We ran r²SCAN ΔSCF on HSE06 geometries on an added Al atom (bonded to 1 O at 1.69 Å and 2 Ge at 2.36 to 2.38 Å; 0.7 Å into the Si0.75Ge0.25 from the Si0.75Ge0.25/SiO2 interface at the channel's lower face) at a Si dangling bond (backed by two Ge and one O) with Al in place of the Si (charge 0; 0.7 Å into the Si0.75Ge0.25 from the Si0.75Ge0.25/SiO2 interface at the channel's lower face) in a stack of HfO2/SiO2 bilayer on (001)-oriented Si0.75Ge0.25 epitaxially strained to the Si lattice (remark: atoms' shifts narrowly missed their lab check; one small model of the interface; the alloy is an ordered stand-in) and found that its aluminum 2p core-electron binding energy (ref. Si0.75Ge0.25 VBM, single-line experimental calibration) is 73.49 eV. When the Pd(Zr) defect in baddeleyite (ZrO2) (μ_tot(q = 0) = 0 μB, μ_tot(q = -1) = 1 μB) is calculated with HSE06 (remark: the host also self-traps holes; such energies were too low in their lab check), the vertical PL energy, valence band hole captured by the defect at q = -1 is 1.08 eV and the E_opt (vertical), hole photoionization to the valence band from charge 0 is 3.51 eV. When the reaction Si-H + HBr → Si-Br + H2 of one molecule with one Si-H bond in hydrogenated amorphous silicon carbide (SiC:H) with 42% H (modelled as Si40C44H60) (at one 1.49 Å bond picked as typical, with the attacked Si bonded to 2 H and 2 C, and the leaving H to 1 Si) is calculated with PBE0-D3(BJ) on r²SCAN+rVV10 geometries (remark: the glass is a bond-switching model), the computed HOMO–LUMO gap at Γ of the initial molecule-free cell is 4.32 eV, the computed supercell band gap at Γ with the unreacted molecule nearby is 4.28 eV, the computed E_g (Γ point, TS) is 3.67 eV and the computed Γ-point band gap of the product supercell is 4.26 eV. We ran r²SCAN ΔSCF on a Zn atom (neighbours O at 1.88, 1.93 and 1.99 Å; H at 1.65 Å; nearest metal Ga at 2.88 Å; 1.65 Å from the defect) at an O vacancy holding one H (charge +1; as H on metal; the missing O was bonded to 1 Ga and 2 Zn; nearest metals Zn at 2.0 Å, Ga at 2.1 Å, Zn at 2.3 Å, Ga at 2.9 Å and Ga at 3.2 Å) in amorphous GaZnO_x (Ga/Zn = 1/1) (remark: not checked against measurements; a learned potential made the glass; without the cell's charged background, about 0.2 eV higher per unit of positive charge) and found that its XPS chemical shift ΔE_b of the Zn 2p level relative to its mean in the defect-free film is 0.20 eV.